1. the gas-phase reaction YCl2(NMe2) → YCl2 + NMe2: a collision-limit estimate on r²SCAN-D4//PBE0-D3(BJ) (remark: not checked against measurements) log10 of an upper bound on the high-pressure rate constant in s⁻¹ (200 °C) -19.2, log10 of an upper bound on the high-pressure rate constant in s⁻¹ (300 °C) -12.5, log10 of an upper bound on the high-pressure rate constant in s⁻¹ (400 °C) -7.7
2. gas-phase reaction WO2(OEt)2 → WO2(OEt) + OEt: a collision-limit estimate on ωB97M-V//PBE0-D3(BJ) (remark: not checked against measurements) log10 of an upper bound on the high-pressure rate constant in s⁻¹ (200 °C) -28.1, log10 of an upper bound on the high-pressure rate constant in s⁻¹ (300 °C) -19.6, log10 of an upper bound on the high-pressure rate constant in s⁻¹ (400 °C) -13.7
3. the gas-phase reaction [La(SH)3]2 → 2 La(SH)3: a collision-limit estimate on ωB97M(2)//PBE0-D3(BJ) (remark: not checked against measurements) log10 of an upper bound on the high-pressure rate constant in s⁻¹ (200 °C) -11.5, log10 of an upper bound on the high-pressure rate constant in s⁻¹ (300 °C) -6.0, log10 of an upper bound on the high-pressure rate constant in s⁻¹ (400 °C) -2.2
4. gas-phase reaction SiMe3(NC4H8) → SiMe3 + NC4H8, NC4H8: pyrrolidino: a collision-limit estimate on CCSD(T)//PBE0-D3(BJ) (remark: not checked against measurements) log10 of an upper bound on the high-pressure rate constant in s⁻¹ (200 °C) -24.1, log10 of an upper bound on the high-pressure rate constant in s⁻¹ (300 °C) -16.4, log10 of an upper bound on the high-pressure rate constant in s⁻¹ (400 °C) -11.0
5. gas-phase reaction ZrF4(thf) → ZrF4 + THF, thf: tetrahydrofuran: a collision-limit estimate on ωB97M-V//PBE0-D3(BJ) (remark: not checked against measurements) log10 of an upper bound on the high-pressure rate constant in s⁻¹ (200 °C) 6.9, log10 of an upper bound on the high-pressure rate constant in s⁻¹ (300 °C) 8.7, log10 of an upper bound on the high-pressure rate constant in s⁻¹ (400 °C) 10.0
6. the gas-phase reaction Cu(hfac)(NMe3) → Cu(hfac) + NMe3, hfac: hexafluoroacetylacetonato: a collision-limit estimate on ωB97M-V//PBE0-D3(BJ) (remark: not checked against measurements) log10 of an upper bound on the high-pressure rate constant in s⁻¹ (200 °C) 2.7, log10 of an upper bound on the high-pressure rate constant in s⁻¹ (300 °C) 5.5, log10 of an upper bound on the high-pressure rate constant in s⁻¹ (400 °C) 7.4
7. the gas-phase reaction Si(NMe2)3(SH) → Si(NMe2)3 + SH: a collision-limit estimate on PBE0-D3(BJ) (remark: not checked against measurements) log10 of an upper bound on the high-pressure rate constant in s⁻¹ (200 °C) -24.3, log10 of an upper bound on the high-pressure rate constant in s⁻¹ (300 °C) -16.9, log10 of an upper bound on the high-pressure rate constant in s⁻¹ (400 °C) -11.7
8. the gas-phase reaction Hf(NMe2)2(OiPr)2 → Hf(NMe2)(OiPr)2 + NMe2: a collision-limit estimate on r²SCAN-D4//PBE0-D3(BJ) (remark: not checked against measurements) log10 of an upper bound on the high-pressure rate constant in s⁻¹ (200 °C) -19.3, log10 of an upper bound on the high-pressure rate constant in s⁻¹ (300 °C) -12.5, log10 of an upper bound on the high-pressure rate constant in s⁻¹ (400 °C) -7.8
9. gas-phase reaction TiCp2Cl2 → TiCpCl2 + Cp: a collision-limit estimate on r²SCAN-D4//PBE0-D3(BJ) (remark: not checked against measurements) log10 of an upper bound on the high-pressure rate constant in s⁻¹ (200 °C) -4.1, log10 of an upper bound on the high-pressure rate constant in s⁻¹ (300 °C) 0.3, log10 of an upper bound on the high-pressure rate constant in s⁻¹ (400 °C) 3.4
10. gas-phase reaction ZrI3 → ZrI2 + I: a collision-limit estimate on CCSD(T)//PBE0-D3(BJ) (remark: not checked against measurements; a ground state's spin is unsure) log10 of an upper bound on the high-pressure rate constant in s⁻¹ (200 °C) -23.3, log10 of an upper bound on the high-pressure rate constant in s⁻¹ (300 °C) -16.2, log10 of an upper bound on the high-pressure rate constant in s⁻¹ (400 °C) -11.3
11. gas-phase reaction [ZnMe(SMe)]2 → 2 ZnMe(SMe): a collision-limit estimate on r²SCAN-D4//PBE0-D3(BJ) (remark: not checked against measurements) log10 of an upper bound on the high-pressure rate constant in s⁻¹ (200 °C) 7.2, log10 of an upper bound on the high-pressure rate constant in s⁻¹ (300 °C) 9.3, log10 of an upper bound on the high-pressure rate constant in s⁻¹ (400 °C) 10.7
12. the gas-phase reaction Hf(OEt)4 → Hf(OEt)3 + OEt: a collision-limit estimate on ωB97M(2)//PBE0-D3(BJ) (remark: not checked against measurements) log10 of an upper bound on the high-pressure rate constant in s⁻¹ (200 °C) -34.0, log10 of an upper bound on the high-pressure rate constant in s⁻¹ (300 °C) -24.5, log10 of an upper bound on the high-pressure rate constant in s⁻¹ (400 °C) -17.8
13. gas-phase reaction GeCl3(NHEt) → GeCl3 + NHEt: a collision-limit estimate on r²SCAN-D4//PBE0-D3(BJ) (remark: not checked against measurements) log10 of an upper bound on the high-pressure rate constant in s⁻¹ (200 °C) -13.2, log10 of an upper bound on the high-pressure rate constant in s⁻¹ (300 °C) -7.5, log10 of an upper bound on the high-pressure rate constant in s⁻¹ (400 °C) -3.5
14. gas-phase reaction CoCp(C2Me2)(CO) → CoCp(C2Me2) + CO, C2Me2: 2-butyne: a collision-limit estimate on CCSD(T)//PBE0-D3(BJ) (remark: not checked against measurements; a ground state's spin is unsure) log10 of an upper bound on the high-pressure rate constant in s⁻¹ (200 °C) 5.7, log10 of an upper bound on the high-pressure rate constant in s⁻¹ (300 °C) 7.9, log10 of an upper bound on the high-pressure rate constant in s⁻¹ (400 °C) 9.5
15. the gas-phase reaction BMe3(NHMe2) → BMe3 + HNMe2: a collision-limit estimate on r²SCAN-D4//PBE0-D3(BJ) (remark: not checked against measurements; at the collision or kT/h limit) log10 of an upper bound on the high-pressure rate constant in s⁻¹ (300 °C) 13.1, log10 of an upper bound on the high-pressure rate constant in s⁻¹ (400 °C) 13.1
16. gas-phase reaction Cu(acnac) → Cu + acnac, acnac: 4-methylamino-3-penten-2-onato: a collision-limit estimate on PBE0-D3(BJ) (remark: not checked against measurements) log10 of an upper bound on the high-pressure rate constant in s⁻¹ (200 °C) -17.6, log10 of an upper bound on the high-pressure rate constant in s⁻¹ (300 °C) -11.5, log10 of an upper bound on the high-pressure rate constant in s⁻¹ (400 °C) -7.2